Task: estimate the HISS result for Cl_O in amorphous In-Ga oxide (In:Ga = 3:1) (remark: a learned potential made the glass; not checked against measurements).
Answer: site-to-site spread (1σ) in the reaction energy of filling V_O from ½Cl₂ (empty q = +2, filled q = +1, E_F at the CBM) 0.55 eV

Task: estimate the r²SCAN result for a substitutional chlorine impurity (Cl_O) in amorphous In-Ga-Zn-O of composition In:Ga:Zn = 1:1:2 (remark: a learned potential made the glass; not checked against measurements; the sites that gave a value needn't be typical).
Answer: site-to-site spread (1σ) in the reaction energy of filling V_O from ½Cl₂ (empty q = 0, filled q = +1, E_F at the CBM) 0.24 eV

Q: What does DD-PBE0 give for Cl_O in amorphous Ga-Zn oxide (Ga:Zn = 1:5) (remark: a learned potential made the glass; not checked against measurements)?
A: The site-to-site spread (1σ) in the reaction energy of filling V_O from ½Cl₂ (empty q = 0, filled q = +1, E_F at the CBM) is 0.60 eV and the site-to-site spread (1σ) in the reaction energy of filling V_O from ½Cl₂ (empty q = +2, filled q = +1, E_F at the CBM) is 0.61 eV.

Task: estimate the HSE06 result for nitrogen substituting for oxygen in amorphous InGaZnO₄ with a low density of 4.75 g/cm³ (remark: a learned potential made the glass; not checked against measurements, and a related check on crystals missed).
Answer: site-to-site spread (1σ) in the reaction energy of filling V_O from ½N₂ (empty q = 0, filled q = -1, E_F at the CBM) 0.63 eV

Q: What does HISS give for F on O's site in amorphous In-Zn oxide (In:Zn = 1:2) (remark: a learned potential made the glass; not checked against measurements; the sites that gave a value needn't be typical)?
A: The site-to-site spread (1σ) in the reaction energy of filling V_O from ½F₂ (empty q = 0, filled q = +1, E_F at the CBM) is 0.46 eV.

Q: What does DD-PBE0 give for a substitutional fluorine impurity (F_O) in amorphous In-Ga-Zn-O of composition In:Ga:Zn = 2:3:1 (remark: a learned potential made the glass; not checked against measurements)?
A: The site-to-site spread (1σ) in the reaction energy of filling V_O from ½F₂ (empty q = 0, filled q = +1, E_F at the CBM) is 0.50 eV and the site-to-site spread (1σ) in the reaction energy of filling V_O from ½F₂ (empty q = +2, filled q = +1, E_F at the CBM) is 0.49 eV.

Q: What does HSE06 give for a substitutional nitrogen impurity (N_O) in amorphous In-Ga-Zn-O of composition In:Ga:Zn = 4:2:3 (remark: a learned potential made the glass; not checked against measurements, and a related check on crystals missed; the sites that gave a value needn't be typical)?
A: The site-to-site spread (1σ) in the reaction energy of filling V_O from ½N₂ (empty q = +2, filled q = -1, E_F at the CBM) is 0.80 eV.

Task: estimate the r²SCAN result for a substitutional fluorine impurity (F_O) in amorphous In-Ga-Zn-O of composition In:Ga:Zn = 1:3:2 (remark: a learned potential made the glass; not checked against measurements).
Answer: site-to-site spread (1σ) in the reaction energy of filling V_O from ½F₂ (empty q = 0, filled q = +1, E_F at the CBM) 0.30 eV and site-to-site spread (1σ) in the reaction energy of filling V_O from ½F₂ (empty q = +2, filled q = +1, E_F at the CBM) 0.64 eV